Task: estimate the DFT-r2SCAN result for the (110) surface plane of Ti₂CrTe₄ (space group C2/m) (7.2 Å film).
Answer: net spin moment 0.86 μB per atom

Task: estimate the DFT-PBEsol result for the (100) surface plane of Pr₂CuO₄ (praseodymium cuprate) (space group I4/mmm) (3.9 Å film).
Answer: E_surf 1.04 J/m²

Task: estimate the DFT-r2SCAN result for Ru₂BaO₆ (space group Pbam).
Answer: volume per atom 12.8 Å3/atom

Task: estimate the r2SCAN+rVV10 result for a neutral Sn vacancy in Zn2SnSiN4 (space group I-4) (40-atom cell).
Answer: total spin magnetic moment of the cell 4 Bohr magnetons and maximum spin magnetic moment on a single atom 0.602 Bohr magnetons

Q: What does rev-vdW-DF2 give for Cr substituting for Mo in TaWMoP3 (space group P-6m2) (1 in 6)?
A: The near-Fermi-level density of states (DOS, window half-width ≈ 0.4 eV) is 0.447 states/eV per atom.

Task: estimate the vdW-DF3-opt1 result for Sb incorporated on the Bi sublattice in BiSc₂LaO₆ (space group Pmm2) (1 in 4).
Answer: substitutional energy -0.10 eV

Task: estimate the SevenNet-l3i5 (machine-learned potential) result for the (100) surface plane of PdV₅ (space group C2/m) (13.3 Å film).
Answer: E_surf 2.92 J/m²

Q: What does rVV10 give for HfTa2TiSe8 (space group Cm)?
A: The near-Fermi-level density of states (DOS, window half-width ≈ 0.4 eV) is 0.436 states/eV per atom.

Q: What does PET-MAD-S 1.6 (machine-learned potential) give for the (010) surface plane of Mo₃Nb₂Ti (space group Cmm2) (6.8 Å film)?
A: The E_surf is 2.55 J/m².

Q: What does r2SCAN+rVV10 give for a neutral vacant Co site in Al₃Co (space group P3̄m1) (36-atom cell, Al-rich)?
A: The formation energy is 0.78 eV.

Task: estimate the DFT (LDA) result for the (100) surface of Cs2SrSn2S4 (space group C2/m) (7.9 Å film).
Answer: valence band maximum below the vacuum level 4.76 eV

Q: What does GW (G0W0 from PBEsol) give for a two-dimensional (2D) nanosheet of Pt₂HfS₆ (space group R3̄) (3 layers)?
A: The calculated bandgap is 2.26 eV.

Q: What does r2SCAN+SOC give for the (100) surface of TiNb7 (space group I4/mmm) (9.2 Å film)?
A: The calculated bandgap is 0.00 eV.
When bulk Nb0.875Ti0.125 (alloy, Im-3m) is measured, the band gap is 0 eV (a metal, no gap).

Task: estimate the PBEsol+D3(BJ) result for S substituting for Se (6-fold site) in Bi3Se4 (space group R-3m) (1 in 16).
Answer: near-Fermi-level density of states (DOS, window half-width ≈ 0.4 eV) 0.357 states/eV per atom

Q: What does DFT-HSE06 give for YKTe₂ (space group R3̄m)?
A: The calculated bandgap is 2.04 eV.

Task: estimate the DFT (LDA) result for the (100) surface of Sr2MnO3Cl (space group P4/nmm) (5.8 Å film).
Answer: valence band maximum below the vacuum level 3.21 eV

Q: What does DFT (LDA) give for Sn incorporated on the Al sublattice in NiAs-type aluminium phosphide (space group P6₃/mmc) (1 in 36)?
A: The near-Fermi-level density of states (DOS, window half-width ≈ 0.4 eV) is 0.198 states/eV per atom.

Task: estimate the DFT-r2SCAN result for the (010) surface plane of Sn₂Au₃Mg₈ (space group Cmmm) (13.7 Å film).
Answer: mean nearest-neighbour (NN) spacing 2.790 Å, extent of the slab's atomic coordinates along the surface normal 13.70 Å and minimum nearest-neighbour distance 2.688 Å

Q: What does MACE-MPA-0 (machine-learned potential) give for a neutral Pt-on-Mg antisite in AlPt₄Mg₂Si₃ (space group P4̄m2) (40-atom cell, from the pure elements)?
A: The formation energy is 0.60 eV.

Task: estimate the DFT-r2SCAN result for Ba substituting for Sr in Sr2ZrTiO6 (space group C2/m) (1 in 6).
Answer: substitutional energy 0.18 eV

Q: What does DFT-r2SCAN give for TaTi₂Sb (space group P4₂/mmc)?
A: The near-Fermi-level density of states (DOS, window half-width ≈ 0.4 eV) is 1.215 states/eV per atom.

Q: What does WC give for a (112̄0)-oriented film of NiCoFe₃ (about 7 Å thick) (remark: not the ground state)?
A: The net spin moment is 2.07 μB per atom.

Q: What does HISS give for the (010) surface of Sn5S6 (space group C2/m) (16.9 Å film)?
A: The valence band maximum below the vacuum level is 5.42 eV.

Task: estimate the DFT-r2SCAN result for Nb incorporated on the W sublattice (next to 1 Ge and 9 Si) in MoW₃GeSi₇ (space group Imm2) (1 in 9).
Answer: substitutional energy -0.46 eV

Q: What does DFT-r2SCAN give for Sn substituting for Sb (site 1 of 3) in Al2AsSb (space group Cm) (1 in 8)?
A: The cell parameter a is 7.835 Å, the lattice parameter b is 25.32 Å, the c-axis length is 3.838 Å, the mean dopant-site bond length (CN = 6) is 2.834 Å and the relative change in mean atomic volume is 0.195 %.

Q: What does DFT-r2SCAN give for the (100) surface plane of Cu₃CoTi₄ (space group I4mm) (8.6 Å film)?
A: The near-Fermi-level density of states (DOS, window half-width ≈ 0.2 eV) is 0.794 states/eV per atom.

Q: What does DFT-PBEsol give for a neutral Bi-on-Te antisite (site 1 of 2) in BiY₄Te₃ (space group I4/mmm) (40-atom cell, from the pure elements)?
A: The formation energy is 0.73 eV.

Q: What does WC give for a neutral vacant Sc site in InAlScYN₄ (space group P2/m) (32-atom cell) (remark: doubtful: the moment doesn't fit the electron count, so bands are partly filled on this k-mesh)?
A: The total spin magnetic moment of the cell is 2.752 Bohr magnetons and the maximum spin magnetic moment on a single atom is 0.320 Bohr magnetons.

Task: estimate the SevenNet-0 (machine-learned potential) result for In incorporated on the Si sublattice (4-fold site) in PdCoGe₂Si₂ (space group R3m) (1 in 8).
Answer: substitutional energy 0.11 eV

Task: estimate the DFT-PBEsol result for BiAlS₂ (space group P1̄).
Answer: cell parameter a 3.480 Å, lattice parameter b 6.096 Å, c-axis length 8.400 Å, calculated density 5.765 g/cm³, mean nearest-neighbour (NN) spacing 2.485 Å and Al–neighbour distance averaged over the 6 closest atoms 2.404 Å

Q: What does MACE-MPA-0 (machine-learned potential) give for W incorporated on the Mo sublattice (next to 3 S and 3 Se) in MoTaS₃Se (space group P1) (1 in 4) (remark: doubtful: it includes the strain energy of another functional's geometry)?
A: The substitutional energy is 0.17 eV.

Q: What does rev-vdW-DF2 give for MgCN₂ (magnesium cyanamide) (space group I4̄2d)?
A: The calculated E_g^dir is 4.262 eV.